[DFT-r2SCAN] orthorhombic Al2In2ScN5 [Imm2], Cd at the Al position, 1 out of 10: energy of substitution = 5.32 eV
[DFT-HSE06] monoclinic Al2Na2SSe3 [C2], Br at the S position, 1 out of 6 (remark: doubtful: it includes the strain energy of another functional's geometry): energy of substitution = 2.28 eV
[DFT-HSE06] Ba4SbSe2Br [I4/mmm], P substituting for Se, 1 in 8 (remark: doubtful: it includes the strain energy of another functional's geometry): energy of substitution = 3.29 eV
[DFT-HSE06] 2H delafossite AlCuO2, Mn at the Cu position, 1 out of 8: energy of substitution = -0.08 eV
[DFT-r2SCAN] D022 NbAl3 [I4/mmm], Co substituting for Nb, 1 in 9: energy of substitution = 2.07 eV
[DFT-PBEsol] trigonal Al3In3P4As2 [P3m1], S at the P position (site 4 of 4), 1 out of 12: energy of substitution = 0.15 eV
[BLYP] Zn2SiO4-V [Imma], Bi at the Si position, 1 out of 4 (remark: doubtful: it includes the strain energy of another functional's geometry): energy of substitution = 6.41 eV
[DFT-PBEsol] triclinic Cu13Pd2 [P-1], Pt at the Pd position, 1 out of 4: energy of substitution = -0.14 eV
[SOGGA] tetragonal Na2K2SSe [P4mm], As at the S position, 1 out of 4: energy of substitution = 3.01 eV
[BEEF-vdW] triclinic Nb3Ta3AsP5 [P1], Hf at the Ta position (next to 4 As and 2 P), 1 out of 12: energy of substitution = -0.39 eV
[DFT-r2SCAN] rock-salt HfC [Fm-3m], Ni substituting for Hf, 1 in 16: energy of substitution = 6.05 eV
[DFT-PBEsol] Nb4N5 [I4/m], B substituting for N (4-fold site), 1 in 20: energy of substitution = 3.28 eV
[r²SCAN+SOC] Sc2Pd5Al [Pbam], La substituting for Sc, 1 in 8 (remark: doubtful: it includes the strain energy of another functional's geometry): energy of substitution = 1.15 eV
[DFT-r2SCAN] tetragonal Ru6NbTa2Ti3 [P4mm], Zr at the Ta position (site 2 of 2), 1 out of 4: energy of substitution = -0.61 eV
[SevenNet-0 (machine-learned potential)] trigonal Al2NiTi [P3m1], Zn at the Ni position, 1 out of 9: energy of substitution = 0.80 eV
[DFT-r2SCAN] Li2NiIn [F-43m], Au substituting for Li (next to 4 Li and 4 Ni), 1 in 16: energy of substitution = -0.59 eV
[DFT-PBEsol] monoclinic Ni2Pt3Co4Fe3 [Pm], Cu at the Ni position (13-fold site), 1 out of 6: energy of substitution = 0.21 eV
[PET-MAD-S 1.6 (machine-learned potential)] monoclinic SnAg2SSe2 [Cm], Cd at the Ag position, 1 out of 12: energy of substitution = -0.95 eV
[DFT (LDA)] monoclinic Al2Ga3P4Sb [Cm], Sn at the Al position (next to 4 P), 1 out of 6 (remark: doubtful: it includes the strain energy of another functional's geometry): energy of substitution = 1.95 eV
[DFT-PBEsol] monoclinic Cu2GeSSe2 [Cm], Sb at the Ge position, 1 out of 5: energy of substitution = 0.43 eV
[WC] luzonite Cu3AsS4, Rh at the As position, 1 out of 4 (remark: doubtful: it includes the strain energy of another functional's geometry): energy of substitution = -0.37 eV
[DFT-HSE06] nine-layer rhombohedral RuBaO3, Bi at the Ba position (site 2 of 2), 1 out of 6 (remark: doubtful: the cells may differ in a second way, such as a distortion that only some of them made, so their differences needn't come from the stated change): energy of substitution = 4.03 eV
[DFT-r2SCAN] TaAs [I41md], In substituting for Ta, 1 in 18: energy of substitution = 3.52 eV
[PET-MAD-S 1.6 (machine-learned potential)] Au2InAl3 [P-4m2], Ge substituting for In, 1 in 4: energy of substitution = 0.33 eV
[DFT-HSE06] Y2FePt3Si4 [C222], In substituting for Si (site 1 of 3), 1 in 12: energy of substitution = 1.14 eV
[DFT (LDA)] monoclinic V2CaO5 [P21/m], Se at the O position (next to 3 V), 1 out of 20 (remark: doubtful: it includes the strain energy of another functional's geometry): energy of substitution = 5.27 eV
[DFT-r2SCAN] double perovskite La2MgGeO6, In at the Mg position, 1 out of 4: energy of substitution = 6.08 eV
[DFT-HSE06] hexagonal Co3N, Se at the N position, 1 out of 6 (remark: doubtful: the cell isn't fully relaxed): energy of substitution = -0.20 eV
[WC] stannite CdCu2GeSe4, Hg at the Cd position, 1 out of 5 (remark: doubtful: it includes the strain energy of another functional's geometry): energy of substitution = 0.63 eV
[DFT-PBEsol] InGa7P8 [R3m], C substituting for P (site 3 of 8), 1 in 24: energy of substitution = 2.73 eV
[r²SCAN+rVV10] monoclinic Cr5S8 [C2/m], Se at the S position (site 2 of 3), 1 out of 16 (remark: not the ground state; doubtful: it includes the strain energy of another functional's geometry): energy of substitution = 0.43 eV
[SevenNet-l3i5 (machine-learned potential)] tetragonal Al7AuSr2 [P4mm], Zn at the Al position (site 1 of 5), 1 out of 28: energy of substitution = 0.02 eV